Simulation summary

V2Ta3Nb2C7 (R3m) by PET-OMAD-S (machine-learned potential) (remark: without LO-TO splitting) -> highest Γ-point phonon frequency 693 cm⁻¹
orthorhombic TiSe (Pnma), uniaxial strain ∥ [001]: -1.6% by GGA-PBEsol -> density of states within about 0.2 eV of the Fermi energy 0.540 states/eV per atom, strain energy per atom 1.515 meV per atom, uniaxial tensile stress (negative in compression) -1.720 GPa
trigonal Zr4S2Se5Te (P3m1) by LDA (remark: doubtful: it includes the strain energy of another functional's geometry) -> E_f -1.4 eV atom⁻¹
orthorhombic SnCd2GeAs4 (Ama2) by TM (remark: doubtful: it includes the strain energy of another functional's geometry) -> E_f 0.0 eV atom⁻¹
Be3Hg3SeTe5 (P3m1) by GGA-PBEsol -> C44 17.49 GPa, Poisson's ratio (Hill) 0.317, aggregate compressional wave velocity V_P 3.343 km s⁻¹, polycrystalline shear wave velocity 1.732 km s⁻¹, θ_D^el 192.1 K
InNiF3 (Pm-3m) by HSE -> conduction-band effective mass 0.64 m_0
tetragonal CoRu2Sc (P4/mmm) by LDA -> mean atomic volume 13 Å3/atom
tetragonal CdAuBaGe2 (I-4m2) by GGA-PBEsol -> mean atomic volume 23 Å3/atom